First-principles data

Compound  Functional  Remark  log10 of the forward rate constant in s⁻¹ at 200 °C  log10 of the forward rate constant in s⁻¹ at 300 °C  log10 of the forward rate constant in s⁻¹ at 400 °C  log10 of the reverse rate constant in s⁻¹ at 300 °C, per site at unit coverages
CHF₂(ads) → CF₂(ads) + H(ads) on the Rh(100) surface  harmonic transition-state theory on r²SCAN+rVV10//rev-vdW-DF2  the same calculation in rev-vdW-DF2 missed its lab check on barriers  11.6  11.7  11.8  5.2